HSE06 run on vacancy on a Si site near the interface of pseudomorphic Ge on (001) Si, 4.8 Å into Si from interface 1, 4-fold Si-coordinated site (remark: one site in one model) finished: net spin moment (charge state -2) = 0.00 μB, shortest distance across the vacancy, Si-Si (charge state -2) = 2.62 Å
HSE06 run on B_Si defect near the polar-face SiO2/4H-SiC interface, 1.5 Å into the amorphous SiO2 from interface 2, the C face, (000-1), of 4H-SiC against SiO2, at a site bonded to 1 C + 3 O (remark: one site in one model) finished: net spin moment (charge state 0) = 1 μB, length of the B atom's shortest bond, to O (charge state 0) = 1.362 Å, intrinsic atomic orbital (IAO) charge of the B atom (charge state 0) = 0.68 e, largest Hirshfeld spin of one atom, on C (charge state 0) = 0.56 μB